Simulation summary

amorphous indium gallium oxide with an atomic In:Ga ratio of 3:1, In atom (bonded to 5 O; 3.41 Å from the defect) at interstitial H (charge -1; as a hydroxyl; nearest metals Ga at 2.3 Å, In at 2.4 Å, Ga at 2.6 Å, In at 2.6 Å and In at 3.4 Å)
functional: HSE06 on r²SCAN geometries
remark: such values missed their lab check, which had only other elements; a learned potential made the glass; it may ionize in a larger cell; metals trap two of the electrons, and in HSE06 such forms are almost never as stable as charge +1
indium-115 quadrupolar coupling C_Q: -305 MHz

amorphous In-Ga-Zn-O (In:Ga:Zn = 1:1:2), In atom (bonded to 5 O and 1 H; to 6 O without the defect; 2.37 Å from the defect) at an O vacancy holding two H (charge +2; as one H on metal and a hydroxyl; the missing O was bonded to 2 In and 2 Zn; nearest metals Zn at 1.9 Å, In at 2.2 Å, In at 2.5 Å, Zn at 2.6 Å and Ga at 3.3 Å)
functional: LAK on r²SCAN geometries
remark: such values missed their lab check, which had only other elements; a learned potential made the glass
indium-115 quadrupolar coupling C_Q: 142 MHz

amorphous In2O3, In atom (bonded to 6 O; 2.74 Å from the defect) at interstitial H (charge -1; as a hydroxyl; nearest metals In at 2.6 Å, In at 2.7 Å, In at 2.7 Å, In at 2.9 Å and In at 2.9 Å)
functional: r²SCAN
remark: such values missed their lab check, which had only other elements; a learned potential made the glass; metals trap two of the electrons, and in HSE06 such forms are almost never as stable as charge +1; includes a lasting rearrangement of the glass; the sign means little, as η is near 1
indium-115 quadrupolar coupling C_Q: -87 MHz
quadrupolar asymmetry: 0.90

amorphous indium zinc oxide with an atomic In:Zn ratio of 2:1, In atom (bonded to 5 O; 2.98 Å from the defect) at an O vacancy (charge +2; the missing O was bonded to 2 In and 1 Zn; nearest metals In at 2.4 Å, Zn at 2.6 Å, In at 2.8 Å, In at 3.0 Å and In at 3.1 Å)
functional: r²SCAN
remark: such values missed their lab check, which had only other elements; a learned potential made the glass
indium-115 quadrupolar coupling C_Q: 149 MHz
quadrupolar asymmetry: 0.63

amorphous indium gallium oxide with an atomic In:Ga ratio of 1:2, In atom (bonded to 6 O; 3.25 Å from the defect) at an O vacancy holding one H (charge -1; as H on metal; the missing O was bonded to 1 In and 3 Ga; nearest metals Ga at 1.7 Å, Ga at 1.9 Å, Ga at 2.2 Å, In at 2.5 Å and Ga at 3.4 Å)
functional: HSE06 on r²SCAN geometries
remark: such values missed their lab check, which had only other elements; a learned potential made the glass; it may ionize in a larger cell; metals trap two of the electrons, and in HSE06 such forms are almost never as stable as charge +1
indium-115 quadrupolar coupling C_Q: -179 MHz

amorphous In-Ga-Zn-O (In:Ga:Zn = 2:3:1), In atom (bonded to 5 O; 3.20 Å from the defect) at interstitial H (charge -1; as a hydroxyl; nearest metals Ga at 2.5 Å, In at 2.6 Å, In at 2.7 Å, In at 3.0 Å and In at 3.2 Å)
functional: LAK on r²SCAN geometries
remark: such values missed their lab check, which had only other elements; a learned potential made the glass; it may ionize in a larger cell; metals trap two of the electrons, and in HSE06 such forms are almost never as stable as charge +1; the sign means little, as η is near 1
indium-115 quadrupolar coupling C_Q: -117 MHz

amorphous indium gallium oxide with an atomic In:Ga ratio of 2:1, In atom (bonded to 6 O at 2.07 to 2.31 Å), quenched structure 4, no defects
functional: LAK on r²SCAN geometries
remark: such values missed their lab check, which had only other elements; a learned potential made the glass
indium-115 quadrupolar coupling C_Q: 158 MHz

amorphous In-Ga-Zn-O (In:Ga:Zn = 2:1:3), In atom (with a share of the trapped electrons; neighbours O at 2.16, 2.18, 2.23 and 2.39 Å; nearest metal Zn at 2.67 Å; 2.56 Å from the defect) at an O vacancy holding one H (charge -1; as H on metal; the missing O was bonded to 3 In; nearest metals In at 2.1 Å, In at 2.6 Å, In at 2.6 Å, Ga at 2.6 Å and Ga at 3.1 Å)
functional: HSE06 on r²SCAN geometries
remark: such values missed their lab check, which had only other elements; a learned potential made the glass; the structure isn't a minimum in HSE06; it may ionize in a larger cell; metals trap two of the electrons, and in HSE06 such forms are almost never as stable as charge +1
indium-115 quadrupolar coupling C_Q: -335 MHz
quadrupolar asymmetry: 0.35

amorphous phase of InGaZnO4 (3 K/ps quench), In atom (bonded to 6 O at 2.07 to 2.23 Å), quenched structure 6, no defects
functional: LAK on r²SCAN geometries
remark: such values missed their lab check, which had only other elements; a learned potential made the glass
indium-115 quadrupolar coupling C_Q: 117 MHz

amorphous In-Ga oxide (In:Ga = 1:1), In atom (bonded to 6 O; 2.65 Å from the defect) at interstitial H (charge +1; as a hydroxyl; nearest metals Ga at 2.5 Å, In at 2.7 Å, In at 2.7 Å, Ga at 2.8 Å and In at 3.1 Å)
functional: HSE06 on r²SCAN geometries
remark: such values missed their lab check, which had only other elements; a learned potential made the glass
indium-115 quadrupolar coupling C_Q: 210 MHz

amorphous In-Ga-Zn-O (In:Ga:Zn = 3:2:1), In atom (bonded to 5 O and 1 H; to 6 O without the defect; 2.15 Å from the defect) at an O vacancy holding one H (charge +1; as H on metal; the missing O was bonded to 4 In; nearest metals In at 2.0 Å, In at 2.2 Å, In at 2.2 Å, In at 2.3 Å and Ga at 3.3 Å)
functional: r²SCAN
remark: such values missed their lab check, which had only other elements; a learned potential made the glass
indium-115 quadrupolar coupling C_Q: 272 MHz
quadrupolar asymmetry: 0.55

amorphous In-Ga-Zn oxide (In:Ga:Zn = 10:1:1), In atom (bonded to 5 O; 2.55 Å from the defect) (the higher in coupling of 2 such) at interstitial H (charge +1; as a hydroxyl; nearest metals In at 2.5 Å, In at 2.6 Å, In at 2.6 Å, In at 2.7 Å and In at 3.2 Å)
functional: HSE06 on r²SCAN geometries
remark: such values missed their lab check, which had only other elements; a learned potential made the glass; the sign means little, as η is near 1
indium-115 quadrupolar coupling C_Q: -146 MHz

amorphous In-Zn oxide (In:Zn = 1:2), In atom (bonded to 5 O; 3.70 Å from the defect) at an O vacancy (charge 0; the missing O was bonded to 3 Zn; nearest metals Zn at 1.5 Å, Zn at 1.7 Å, Zn at 1.7 Å, Zn at 2.9 Å and Zn at 3.2 Å)
functional: LAK on r²SCAN geometries
remark: such values missed their lab check, which had only other elements; a learned potential made the glass; the sign means little, as η is near 1
indium-115 quadrupolar coupling C_Q: -282 MHz

amorphous indium zinc oxide with an atomic In:Zn ratio of 5:1, In atom (neighbours O at 2.01, 2.04, 2.09 and 2.19 Å; nearest metal In at 3.25 Å; 2.42 Å from the defect) at an O vacancy (charge +2; the missing O was bonded to 3 In; nearest metals In at 2.3 Å, In at 2.4 Å, In at 2.4 Å, In at 3.2 Å and In at 3.5 Å)
functional: LAK on r²SCAN geometries
remark: such values missed their lab check, which had only other elements; a learned potential made the glass
indium-115 quadrupolar coupling C_Q: 322 MHz
quadrupolar asymmetry: 0.77

amorphous In-Ga-Zn-O (In:Ga:Zn = 4:1:1), In atom (bonded to 5 O; 2.58 Å from the defect) at interstitial H (charge -1; as a hydroxyl; nearest metals Ga at 2.5 Å, Ga at 2.5 Å, In at 2.6 Å, In at 2.7 Å and In at 2.8 Å)
functional: HSE06 on r²SCAN geometries
remark: such values missed their lab check, which had only other elements; a learned potential made the glass; the structure isn't a minimum in HSE06; metals trap two of the electrons, and in HSE06 such forms are almost never as stable as charge +1
indium-115 quadrupolar coupling C_Q: 231 MHz

amorphous In-Ga-Zn oxide (In:Ga:Zn = 3:1:1), In atom (bonded to 6 O; 3.72 Å from the defect) at an O vacancy holding one H (charge +1; as H on metal; the missing O was bonded to 2 In, 1 Ga and 1 Zn; nearest metals Ga at 1.7 Å, In at 2.2 Å, In at 2.3 Å, Zn at 2.7 Å and Ga at 3.2 Å)
functional: LAK on r²SCAN geometries
remark: such values missed their lab check, which had only other elements; a learned potential made the glass; includes a lasting rearrangement of the glass
indium-115 quadrupolar coupling C_Q: 241 MHz